DFT results

[hybrid DFT (HSE06)] tetragonal Al5Fe3 (space group P4/mmm) (remark: doubtful: it includes the strain energy of another functional's geometry): formation enthalpy = 0.01 eV/atom
[hybrid DFT (HSE06)] rhombohedral As2CuK2Rb3 (space group R-3m): formation enthalpy = -0.37 eV/atom
[DFT (r2SCAN)] hexagonal AgGdMg (space group P-62m) (remark: not the ground state; doubtful: it relaxed to a cell whose proportions differ from the given one's by over 8%): formation enthalpy = -0.25 eV/atom
[DFT-PBEsol] hexagonal GeInN2Ti4 (space group P-6m2): formation enthalpy = -1.29 eV/atom
[DFT-PBEsol] NiAsO4 (space group I41md): formation enthalpy = -1.08 eV/atom
[hybrid DFT (HSE06)] CsRbAuCl (space group R3m): formation enthalpy = -1.14 eV/atom
[DFT (LDA)] Ca2YGa6 (space group P6/mmm): formation enthalpy = -0.60 eV/atom
[rVV10] Hf2TiTaS2Te5Se (space group Pm): formation enthalpy = -0.86 eV/atom
[mBEEF] monoclinic Ca4Co4GeN2Si (space group C2/m) (remark: doubtful: it includes the strain energy of another functional's geometry): formation enthalpy = -0.56 eV/atom
[OFR2] rhombohedral CuNi4Ti (space group R3m): formation enthalpy = -0.19 eV/atom
[PET-OMAD-S (machine-learned potential)] monoclinic ordered Ta1.25Nb0.75N3 (space group Pm): formation enthalpy = -1.22 eV/atom
[hybrid DFT (HSE06)] MgIn2SnO6 (space group R3): formation enthalpy = -1.91 eV/atom
[SevenNet-0 (machine-learned potential)] trigonal Al2Mg3Pd4 (space group P-3m1): formation enthalpy = -0.75 eV/atom
[DFT (LDA)] Ag2SiAs2 (space group I-42d) (remark: doubtful: it includes the strain energy of another functional's geometry): formation enthalpy = 0.08 eV/atom
[N12] cubic CoCuInSc (space group F-43m) (remark: doubtful: it includes the strain energy of another functional's geometry): formation enthalpy = -0.26 eV/atom
[DFT-PBEsol] monoclinic Cd3CsLiO4 (space group Cm): formation enthalpy = -1.23 eV/atom
[DFT-PBEsol] BaPt2As (space group I-42d): formation enthalpy = -0.68 eV/atom
[DFT (r2SCAN)] monoclinic Cr2ScTe4 (space group C2/m): formation enthalpy = -0.78 eV/atom
[TM] cubic Ni3Sb (space group Pm-3m) (remark: doubtful: it includes the strain energy of another functional's geometry): formation enthalpy = -0.24 eV/atom [experiment: Ni3Sb (δ, Pmmn): formation enthalpy = -75.3 kJ/mol]
[DFT-PBEsol] orthorhombic CoNi2Pd3Ti6 (space group Cmmm): formation enthalpy = -0.46 eV/atom
[PET-MAD-S 1.6 (machine-learned potential)] Sc8AsPBi6 (space group Immm): formation enthalpy = -1.03 eV/atom
[DFT (r2SCAN)] hexagonal perovskite Cl3CsV (remark: not the ground state): formation enthalpy = -2.00 eV/atom
[DFT-PBEsol] monoclinic Te3Ti2 (space group C2/m): formation enthalpy = -0.75 eV/atom
[MS-B86bl] tetragonal CrHf2N3 (space group I4/mmm) (remark: doubtful: it includes the strain energy of another functional's geometry): formation enthalpy = -1.26 eV/atom